DFT results

Calculations on the Mn_In defect in bixbyite In2O3 in Ia-3, No. 206 (charge 0, spin 2, on the In site with 6 O at a mean 2.19 Å, about C2 symmetry, nucleus: In with 6 O at 2.13 to 2.28 Å, 3.77 Å from the atom with the most spin, mean of 2 alike) with PBEsol on HSE06 geometries yield a quadrupole coupling eQVzz/h of ¹¹⁵In of 173 MHz and a net spin on the atom (in its Voronoi cell) of 0.005 electrons.
With r²SCAN on HSE06 geometries, we obtain for the N_O defect in hafnon (HfSiO4) (charge +2, spin 1/2, about C1 symmetry, nucleus: Si with 3 O at 1.59 to 1.60 Å and 1 N at 1.84 Å, 1.84 Å from the atom with the most spin) (remark: a lower, rearranged state exists) a net spin on the atom (in its Voronoi cell) of -0.003 electrons.